Formula; Symmetry; Method; Remark; Result
Sn6Se5Te; C2/m; PET-OMAD-S (machine-learned potential); -; bulk modulus K 49 GPa
Zr2Ti4CuAgN2; I4/mmm; PBEsol; -; volume 14.7 Å3/atom
Ag1 Au1 Na2 Te2; P-6m2; N12; without LO-TO splitting; highest-frequency Γ mode without LO–TO splitting 157 cm^-1
ordered CdSe₀.₅Te₀.₅; I-42d; LDA; -; calculated VBM–CBM gap 0.46 eV